Formula & System & Functional & Remark & Result \\
\hline
O-site vacancy in 1:5 In:Zn amorphous oxide (cation atomic ratio) & 150-atom sample no. 3, Fermi level at the conduction band minimum, against ½O2 & HSE06 (relaxed in HSE06) & a learned potential made the glass; not checked against measurements; corrected for the glass's own relaxation & lowest defect formation energy over all sites, charge state +2 1.92 eV \\
a-In-Ga-Zn-O (In:Ga:Zn = 3:1:2) containing an H_i defect & 168-atom sample no. 2, Fermi level at the conduction band minimum, against ½H2 & r2SCAN & a learned potential made the glass; not checked against measurements & lowest defect formation energy over all sites, charge state +1 -1.71 eV; lowest formation energy over sites at charge -1, considering only hydride configurations at -1 0.77 eV \\
O-site vacancy in 3:1 In:Ga amorphous oxide (cation atomic ratio) & 180-atom sample no. 5, Fermi level at the conduction band minimum, against ½O2 & HSE06 (relaxed in HSE06) & a learned potential made the glass; not checked against measurements & lowest defect formation energy over all sites, charge state 0 2.26 eV \\
oxygen vacancy in amorphous Ga$_{2}$O$_{3}$ & 180-atom sample no. 4, Fermi level at the conduction band minimum, against ½O2 & HSE06 & a learned potential made the glass; not checked against measurements & lowest defect formation energy over all sites, charge state 0 2.87 eV \\
O-site vacancy in 5:1 In:Zn amorphous oxide (cation atomic ratio) & 174-atom sample no. 2, Fermi level at the conduction band minimum, against ½O2 & DD-PBE0 & a learned potential made the glass; not checked against measurements & lowest defect formation energy over all sites, charge state +2 1.77 eV; lowest defect formation energy over all sites, charge state 0 2.03 eV \\
O vacancy in low-density a-InGaZnO$_{4}$ (density 5.53 g/cm³) & 168-atom sample no. 8, Fermi level at the conduction band minimum, against ½O2 & DD-PBE0 & a learned potential made the glass; not checked against measurements & lowest defect formation energy over all sites, charge state +2 3.81 eV; lowest defect formation energy over all sites, charge state 0 2.66 eV \\
oxygen vacancy in amorphous In$_{2}$O$_{3}$ & 180-atom sample no. 7, Fermi level at the conduction band minimum, against ½O2 & DD-PBE0 & a learned potential made the glass; not checked against measurements & lowest defect formation energy over all sites, charge state +2 1.63 eV; lowest defect formation energy over all sites, charge state 0 1.87 eV \\
O-site vacancy in 2:1 In:Ga amorphous oxide (cation atomic ratio) & 180-atom sample no. 8, Fermi level at the conduction band minimum, against ½O2 & r2SCAN & a learned potential made the glass; not checked against measurements; the neutral vacancy may ionise in a larger cell & lowest defect formation energy over all sites, charge state 0 2.42 eV \\
O-site vacancy in 1:1 Ga:Zn amorphous oxide (cation atomic ratio) & 162-atom sample no. 5, Fermi level at the conduction band minimum, against ½O2 & r2SCAN & a learned potential made the glass; not checked against measurements; corrected for the glass's own relaxation & lowest defect formation energy over all sites, charge state +2 2.96 eV; lowest defect formation energy over all sites, charge state 0 3.16 eV \\
amorphous indium zinc oxide (In:Zn = 1:1 in atomic ratio) with interstitial hydrogen & 162-atom sample no. 4, Fermi level at the conduction band minimum, against ½H2 & HSE06 & a learned potential made the glass; not checked against measurements; corrected for the glass's own relaxation & lowest defect formation energy over all sites, charge state +1 -1.53 eV \\
amorphous indium zinc oxide (In:Zn = 1:3 in atomic ratio) with interstitial hydrogen & mean over samples, Fermi level at the conduction band minimum, against ½H2 & HISS & a learned potential made the glass; not checked against measurements & lowest defect formation energy over all sites, charge state +1 -1.05 eV; lowest formation energy over sites at charge -1, considering only hydride configurations at -1 0.65 eV \\
a-In-Ga-Zn-O (In:Ga:Zn = 2:1:2) containing an H_i defect & 161-atom sample no. 5, Fermi level at the conduction band minimum, against ½H2 & DD-PBE0 & a learned potential made the glass; not checked against measurements & lowest defect formation energy over all sites, charge state +1 -0.96 eV; lowest formation energy over sites at charge -1, considering only hydride configurations at -1 0.22 eV \\
interstitial H in amorphous In-Ga oxide (In:Ga = 1:1) & 180-atom sample no. 2, Fermi level at the conduction band minimum, against ½H2 & HISS & a learned potential made the glass; not checked against measurements; includes a lasting rearrangement of the glass & energy of formation at the most favourable site as a hydroxyl group with two neighbouring trapped electrons (charge -1) 0.47 eV \\
O-vacancy defect in a-In-Ga-Zn-O of metal composition In:Ga:Zn = 2:1:3 (atomic) & 162-atom sample no. 2, Fermi level at the conduction band minimum, against ½O2 & DD-PBE0 & a learned potential made the glass; not checked against measurements & lowest defect formation energy over all sites, charge state +2 2.48 eV; lowest defect formation energy over all sites, charge state 0 2.57 eV \\
O-vacancy defect in a-In-Ga-Zn-O of metal composition In:Ga:Zn = 1:4:1 (atomic) & 174-atom sample no. 7, Fermi level at the conduction band minimum, against ½O2 & HSE06 & a learned potential made the glass; not checked against measurements & lowest defect formation energy over all sites, charge state +2 2.96 eV; lowest defect formation energy over all sites, charge state 0 2.85 eV \\
O-vacancy defect in a-In-Ga-Zn-O of metal composition In:Ga:Zn = 4:1:1 (atomic) & 174-atom sample no. 7, Fermi level at the conduction band minimum, against ½O2 & HSE06 & a learned potential made the glass; not checked against measurements & lowest defect formation energy over all sites, charge state +2 1.71 eV \\
a-In-Ga-Zn-O (In:Ga:Zn = 2:3:1) containing an H_i defect & 174-atom sample no. 2, Fermi level at the conduction band minimum, against ½H2 & HISS & a learned potential made the glass; not checked against measurements & lowest defect formation energy over all sites, charge state +1 -0.99 eV; lowest formation energy over sites at charge -1, considering only hydride configurations at -1 -0.04 eV \\
a-In-Ga-Zn-O (In:Ga:Zn = 2:2:1) containing an H_i defect & 168-atom sample no. 8, Fermi level at the conduction band minimum, against ½H2 & HSE06 & a learned potential made the glass; not checked against measurements & lowest defect formation energy over all sites, charge state +1 -0.90 eV; lowest formation energy over sites at charge -1, considering only hydride configurations at -1 0.67 eV; energy of formation at the most favourable site as a hydroxyl group with two neighbouring trapped electrons (charge -1) 0.30 eV \\
O-vacancy defect in a-In-Ga-Zn-O of metal composition In:Ga:Zn = 10:1:1 (atomic) & 177-atom sample no. 2, Fermi level at the conduction band minimum, against ½O2 & DD-PBE0 & a learned potential made the glass; not checked against measurements & lowest defect formation energy over all sites, charge state +2 1.75 eV; lowest defect formation energy over all sites, charge state 0 2.47 eV \\
an O vacancy in amorphous In-Ga-Zn oxide (In:Ga:Zn = 1:1:2) & 162-atom sample no. 5, Fermi level at the conduction band minimum, against ½O2 & HSE06 (relaxed in HSE06) & a learned potential made the glass; not checked against measurements & lowest defect formation energy over all sites, charge state +2 2.88 eV; lowest defect formation energy over all sites, charge state 0 2.48 eV \\
O-vacancy defect in a-In-Ga-Zn-O of metal composition In:Ga:Zn = 5:1:6 (atomic) & mean over samples, Fermi level at the conduction band minimum, against ½O2 & HSE06 & a learned potential made the glass; not checked against measurements & lowest defect formation energy over all sites, charge state +2 1.67 eV; lowest defect formation energy over all sites, charge state 0 2.46 eV \\
interstitial H in amorphous Ga-Zn oxide (Ga:Zn = 1:5) & 150-atom sample no. 5, Fermi level at the conduction band minimum, against ½H2 & HISS & a learned potential made the glass; not checked against measurements & lowest defect formation energy over all sites, charge state +1 -0.49 eV; lowest formation energy over sites at charge -1, considering only hydride configurations at -1 0.15 eV \\
O-vacancy defect in a-In-Ga-Zn-O of metal composition In:Ga:Zn = 3:2:1 (atomic) & mean over samples, Fermi level at the conduction band minimum, against ½O2 & DD-PBE0 & a learned potential made the glass; not checked against measurements & lowest defect formation energy over all sites, charge state +2 2.68 eV; lowest defect formation energy over all sites, charge state 0 2.35 eV \\
amorphous gallium zinc oxide (Ga:Zn = 1:2 in atomic ratio) with interstitial hydrogen & 156-atom sample no. 7, Fermi level at the conduction band minimum, against ½H2 & r2SCAN & a learned potential made the glass; not checked against measurements; includes a lasting rearrangement of the glass & energy of formation at the most favourable site as a hydroxyl group with two neighbouring trapped electrons (charge -1) 0.25 eV \\